DFT results

With GFN1-xTB (tight binding), we obtain for Ga5PAs4 (Imm2) (+3% isotropic strain within the (001) plane) a cell volume per atom of 24.4 Å3/atom.

With PET-OMat-S (machine-learned potential), we obtain for HgCd3S4 (R3m) a cell volume per atom of 26.3 Å3/atom.

Calculations on Ga2Co2Ge (P-3m1) with r2SCAN yield a cell volume per atom of 13.3 Å3/atom.

Calculations on VMo3B4 (Cmc21) (Cmc21 order with 50% unlike pairs) with PET-OMAD-S (machine-learned potential) yield a cell volume per atom of 9.9 Å3/atom.

Calculations on CoAuCl3 (Cmc21) with rev-vdW-DF2 yield a cell volume per atom of 21.8 Å3/atom.

Calculations on Hg4Cd2S3Se3 (P3m1) with PBEsol yield a cell volume per atom of 26.9 Å3/atom.

Calculations on Ni3Pd2Fe2 (C2/m) (-0.8% isotropic strain within the (001) plane) with PBEsol yield a cell volume per atom of 11.9 Å3/atom.

With r2SCAN, we obtain for TaAsTe (Immm) a cell volume per atom of 21.2 Å3/atom.

With PBEsol, we obtain for Ga2Pd2U (I4/mmm) a cell volume per atom of 17.5 Å3/atom.

Calculations on TaP2BiO10 (Cm) (under an applied pressure of 8 GPa) with PBEsol (remark: doubtful: it relaxed to a cell whose proportions differ from the given one's by over 8%) yield a cell volume per atom of 10.9 Å3/atom.

Calculations on Ag7Cu (Pmmm) with r2SCAN yield a cell volume per atom of 16.6 Å3/atom.

With r2SCAN, we obtain for In5ScCu2P4S4 (I-42m) a cell volume per atom of 23.5 Å3/atom.

Calculations on RuCaBa2Se6 (I4/m) with MACE-MPA-0 (machine-learned potential) yield a cell volume per atom of 28.4 Å3/atom.

With LDA, we obtain for InAlNi2Ta2 (P-4m2) a cell volume per atom of 16.0 Å3/atom.

With PET-MAD-S 1.6 (machine-learned potential), we obtain for NiPtBa2S6 (Fm-3m) a cell volume per atom of 21.3 Å3/atom.

Calculations on AlGaCu2S2Se2 (C2) with PBEsol yield a cell volume per atom of 19.7 Å3/atom.